Simulation summary

When the point defect Ag_Mg (next to 4 Mg and 12 Zn) in trigonal Mg3IrZn8 (P3m1, no. 156) (1 out of 9) is calculated with optB88-vdW (remark: doubtful: it includes the strain energy of another functional's geometry), the substitutional energy is 0.04 eV.
We ran PBEsol on Bi substituting for Fe in Co2FeSi (Fm-3m) (25% Bi) and found that its lattice constant a is 5.709 Å, its ⟨d⟩ from the doped site to its 8 NNs is 2.588 Å and its volumetric strain based on volume per atom is 7.947 %.